Computed values

Crystal, Symmetry, Theory, Theoretical Eg [eV]
rubidium tribromide, R-3m, r²SCAN, 2.23
lead hydroxide, C2/c, DD-r2SCANH with spin-orbit coupling, 4.62